First-principles data

According to PBEsol on r2SCAN+rVV10 geometries, Ti-site co-substituted CaTiO3 perovskite (1 Ga + 1 Nb, 8-f.u. cell) (most stable configuration found, fully relaxed, P1 symmetry, pseudocubic a ≤ b ≤ c) (remark: not checked against measurements) has an average Born effective charge of Ca along the a axis of 2.42 e, an average Born effective charge of Ca along the b axis of 2.47 e, a ⟨Z*cc⟩ of Ca of 2.46 e, an average Born effective charge of Ti along the a axis of 6.63 e, an average Born effective charge of Ti along the b axis of 6.86 e and a ⟨Z*cc⟩ of Ti of 6.55 e.

According to LDA on r2SCAN+rVV10 geometries, a substitutional Gd atom occupying the Hf site at the (011) wall between head-to-tail 90° domains in polar orthorhombic HfO2 (Pca21) (twin wall (a,b,c) → (a,c,b), defect of charge -1 at fractional coordinates (0.5, 0.5, 0) of the nonpolar parent phase, one per 74 Å² of wall, no oxygen leaves its cation tetrahedron as the wall moves) (remark: not checked against measurements; the periodic cell distorts the wall's potential step; the wall slides freely from some places; uncorrected for its images' field, which can attract the wall) has an activation energy for the domain wall to step through the defect (easier direction) of 0.015 eV, an energy barrier for the domain wall to step through the defect in the harder direction of 0.171 eV, an Ea for domain-wall motion past the defect (overall, easy direction) of 0.280 eV and a ΔE_barrier for the DW to pass the defect, overall, harder direction of 0.311 eV.